Simulation summary

RPBE gives a Ga dangling bond backed by two As atoms and one O atom near the Al2O3 interface with the cation-terminated (001) face of In0.5Ga0.5As (0.5 Å into the In0.5Ga0.5As from interface 1, the upper cation-terminated (001) face of In0.5Ga0.5As against Al2O3, total charge 0, reaction: among the atoms of Ga• + HCl, a step that breaks As-In, In-O, O-Al and Cl-H and forms In-O, In-Cl, Ga-H and Al-O) (remark: one path at one site in one model; an end point may not be fully relaxed; the reactants have a lower arrangement; not checked against measurements) an IS energy referenced to the separated reactants, neutral dangling bond and gas-phase HCl of 0.73 eV.
HISS gives a threefold-coordinated Ge atom with one dangling bond and three Ge neighbours, near the interface between GeO2 and Ge(001) (1.5 Å into the Ge from interface 2, total charge 0, reaction: Ge• + HCl → Ge-Cl + H) (remark: one path at one site in one model; the released atom ends up bonded, not free; an end point may not be fully relaxed; the path dips below its start; the reactants have a lower arrangement; not checked against measurements) an IS energy referenced to the separated reactants, neutral dangling bond and gas-phase HCl of 1.32 eV.